formula; space group; system; theory; remark; result; experiment
P; -; nanosheet, both in-plane lattice constants changed by +1.6%; MS2; -; ionization potential 5.40 eV; -
Sb6SSe2Te6; -; sheet; r²SCAN; doubtful; ionization potential 5.12 eV; -
SrBa2SO6; Fm-3m, no. 225; -; PBEsol; -; static dielectric constant 16.4; -
HfZrW2Cr2; Imm2; -; revTPSS; -; density of states within about 0.2 eV of the Fermi level 0.536 states/eV per atom; -
Bi2Te3; -; sheet, +0.75% biaxial strain in its plane; HSE06+D4; -; theoretical band gap 1.35 eV; -
SnPdMgLi; F-43m, no. 216; -; PBE; -; lowest optical phonon at the zone centre (negative if imaginary) 121.9 cm⁻¹; -
Au4Ni3; Cm, no. 8; magnetic moments reversed on every other (010) plane; PBEsol; doubtful: a label or description may not fit the structure that was computed; "density of states within about 0.4 eV of the Fermi level 1.217 states/eV per atom; largest spin moment on one atom 0.442 μB; energy relative to the ferromagnetic start 3.65 meV per Ni atom"; -
TiWCP; R3m; +3.6% biaxial strain in the (10-10) plane; rev-vdW-DF2; -; "density of states within about 0.2 eV of the Fermi level 0.580 states/eV per atom; mean Fermi velocity 3.564 10⁵ m/s"; -
Sn2GeSi; P-4m2, no. 115; uniaxial [110] strain of +0.5%; PBE; -; "energy relative to the unstrained cell 0.102 meV/atom; uniaxial stress, positive in tension 0.291 GPa"; -
PtHfS2Te2; -; nanosheet; r²SCAN; -; density of states within about 0.2 eV of the Fermi level 0.217 states/eV per atom; -
CdTe; P6422, no. 181; uniaxial [0001] strain of +2%; PBEsol; -; "energy relative to the unstrained cell 1.583 meV/atom; uniaxial stress, positive in tension 0.913 GPa"; -
Ti2ZrPb3O9; Pm, no. 6; (010)-plane biaxial strain: +1.6%; PBE; -; "lattice constant a 6.180 Å; lattice constant b 3.901 Å; lattice constant c 9.263 Å; density 7.192 g/cm³; mean distance to the nearest neighbour 2.023 Å; shortest distance from O to its first shell of neighbours 1.735 Å"; -
GaY2P3; P-6m2, no. 187; -; LDA; -; formation energy -0.91 eV per atom; -
cubic perovskite AlYO3; -; -; r²SCAN; -; "shear modulus (Hill average) 154.4 GPa; Young's modulus (Hill average) 376.9 GPa; elastic constant C11 411.1 GPa; elastic constant C12 131.8 GPa; elastic constant C44 165.1 GPa"; -
B4N3P; Imm2, no. 44; -; PBE+D3; -; theoretical band gap 0.60 eV; -
Rb2MoO4; Fd-3m; -; PBEsol; -; "density 4.065 g/cm³; mean distance to the nearest neighbour 2.083 Å; lattice constant a 10.26 Å; mean distance from the Rb site to its 6 nearest neighbours 2.846 Å"; Rb2MoO4 (C2/m): density 3.85 g/cm³